DFT results

DFT-HSE06 gives a Ti-on-Hf substitution complexed with interstitial Li (Ti(Hf)–Liᵢ) in monoclinic HfO₂ (P2₁/c) (charge -1, spin 1, about C1 symmetry, nucleus: O with 2 Hf at 2.00 to 2.08 Å, 1 Li at 2.07 Å and 1 Ti at 2.19 Å, 2.19 Å from the atom with the most spin) an isotropic ¹⁷O HFCC of 2.36 MHz, an anisotropic ¹⁷O hyperfine coupling constant b (A∥ = a + 2b) of -0.73 MHz, an eQV_zz/h at the ¹⁷O nucleus of -0.70 MHz, an EFG asymmetry (Vxx − Vyy)/Vzz of 0.79, a site spin magnetisation (Voronoi-cell integration) of 0.032 electrons and an atomic s spin population ρs (PAW sphere) of -0.001 electrons.